GGA-PBEsol run on interstitial F solute at the symmetric tilt grain boundary of C11b MoSi₂ with boundary plane (103) and tilt axis [010], solute coverage of one atom per 0.99 nm² (remark: not checked against measurements) finished: minimum segregation energy over all sites, referenced to an interstitial site in bulk MoSi₂ (negative = attractive) = -1.62 eV
GGA-PBEsol run on H in an interstitial site at the commensurate MoSi₂(110)/TiN(111) interface, MoSi₂ in its tetragonal form and TiN with Ti termination, area per solute 0.71 nm², supercell with 4:9 surface cells, rotation angle 0.1°, in-plane strains in TiN of 0.9% and 0.6% (remark: not checked against measurements; an idealized interface, with no sites tried inside the TiN) finished: minimum segregation energy over all sites, referenced to an interstitial site in bulk MoSi₂ (negative = attractive) = -1.31 eV
RPBE run on t-MoSi₂(110)/Si-terminated 3C-SiC(111) coincidence interface containing interstitial N, area per solute 0.71 nm², supercell with 4:9 surface cells, rotation angle 0.1°, in-plane strains in SiC of -2% and -2.3% (remark: not checked against measurements; an idealized interface, with no sites tried inside the SiC) finished: minimum segregation energy over all sites, referenced to an interstitial site in bulk MoSi₂ (negative = attractive) = -4.23 eV
RPBE run on interstitial H at the coincidence interface of tetragonal MoSi2(110) with Ti(0001), one solute atom per 0.71 nm², matched at 4:9 surface cells, rotated by 0.1°, Ti strained by 2.8% and 2.5% (remark: not checked against measurements; an idealized interface, with no sites tried inside the Ti) finished: minimum segregation energy over all sites, referenced to an interstitial site in bulk MoSi₂ (negative = attractive) = -1.75 eV